The point defect In_Zr in Zr₃TiSe₈ [R3̄m, rhombohedral] (1-in-6 replacement) was studied in optPBE-vdW, where its calculated E_gap (HOMO-LUMO) equals 0.000 eV. Within MVS, YVGe [P4/nmm, tetragonal] is found to have a net magnetic moment μ of 0.00 μ_B/atom. Within PET-OMat-S (machine-learned potential), La₄Zr₃ScBi₂Sb₂ [C2, monoclinic] is found to have a mean atomic volume of 29.0 Å^3/atom. The point defect Pt_Al in MoSi2-type Au₂Al [I4/mmm, tetragonal] (1-in-9 replacement) was studied in DFT (PBEsol), where its unit-cell edge length a equals 3.283 Å, its c-axis lattice parameter equals 8.997 Å, its average bond length at the dopant site (14 nearest neighbors) equals 2.941 Å and its relative change in volume per atom equals 0.207 %. Within DFT (PBEsol), Fr2RbNbTe4 [I-42m] is found to have a ΔEf of -0.71 eV atom⁻¹. The (110) facet of ScAgZnAl [F4̄3m, cubic] (4.5-Å-thick slab) was studied in DFT (r2SCAN), where its avg. NN distance rNN equals 2.735 Å, its slab thickness between the outermost nuclei equals 2.818 Å and its shortest nearest-neighbor distance equals 2.725 Å. Within DFT (r2SCAN), Sr₂CuO₂ClI [I4mm, tetragonal] is found to have a unit-cell edge length a of 3.984 Å and a c-axis lattice parameter of 18.34 Å. AuBiAs [P2₁3, cubic] was studied in DFT (r2SCAN), where its calculated energy gap equals 0.00 eV. The (110) facet of La₂Fe₂P₂N [C2/m, monoclinic] (6.9-Å-thick slab) was studied in AM05 (remark: doubtful: it includes the strain energy of another functional's geometry), where its surface energy per unit area equals 1.61 J m⁻². Within HSE06+D3(BJ), Mo₂V₂S₅Se₃ [Pm, monoclinic] is found to have a DOS within ~0.4 eV of EF of 0.336 states/eV per atom. In₂Ga₂SeS₃ [Fmm2, orthorhombic] was studied in SCAN+rVV10 (remark: doubtful: it includes the strain energy of another functional's geometry), where its ΔEf equals -0.61 eV atom⁻¹. CsKS₂ [P6̄2m, hexagonal] was studied in DFT (PBEsol), where its ΔEf equals -0.96 eV atom⁻¹. Within MACE-MPA-0 (machine-learned potential), the (010) facet of Pd₄CuSn [C2/m, monoclinic] (8.6-Å-thick slab) is found to have a surface energy per unit area of 1.30 J m⁻². Within DFT (r2SCAN), the (110) facet of TaNbCo [Fmmm, orthorhombic] (6.4-Å-thick slab) is found to have a WF of 4.22 eV. A neutral Te vacancy (site 8 of 8) in BiSb5SeTe8 [P1] (30-atom cell, from the pure elements) was studied in revTPSS (remark: doubtful: it includes the strain energy of another functional's geometry), where its defect formation enthalpy ΔHf equals 1.67 eV. Within DFT (r2SCAN), the (101̄0) facet of Sc₂As [P6̄2m, hexagonal] (6.3-Å-thick slab) is found to have a DOS within ~0.2 eV of EF of 1.056 states/eV per atom. Li6Nb2PO6 [P1] (far pair) was studied in DFT (LDA) (remark: doubtful), where its calculated max. energy gap near EF equals 0.965 eV. A (010) film of TiRh2 (about 12 Å thick, with Hf for the outermost Ti) was studied in DFT (PBEsol), where its DOS within ~0.2 eV of EF equals 0.793 states/eV per atom. The point defect Cd_Al in V₆AlSn [Pm3̄, cubic] (1-in-4 replacement) was studied in rMS-RPBEl (remark: doubtful: it includes the strain energy of another functional's geometry), where its energy of substitution equals 1.27 eV. Within rev-vdW-DF2, the point defect Mo_Ta (12-fold site) in Ta₃B₄ [Immm, orthorhombic] (1-in-15 replacement) is found to have a DOS within ~0.4 eV of EF of 0.289 states/eV per atom. As substituting for Si in ThSi2-type YSi2 [I41/amd] (1 in 20) was studied in DFT (PBEsol), where its energy of substitution equals 0.15 eV. Within vdW-DF2, a neutral Li interstitial in Cr2MnZnF8 [C2/m] (24-atom cell) (remark: not the ground state) is found to have a cell spin magnetic moment of 25 μB and a maximum site-projected spin moment of 4.545 μB. The (100) surface of YTi2Ga2 [I4/mmm] (8.0 Å film) was studied in HISS, where its WF equals 3.67 eV. Within PET-OMat-S (machine-learned potential), NbRhAl₂ [Cmmm, orthorhombic] is found to have a mean atomic volume of 15.2 Å^3/atom.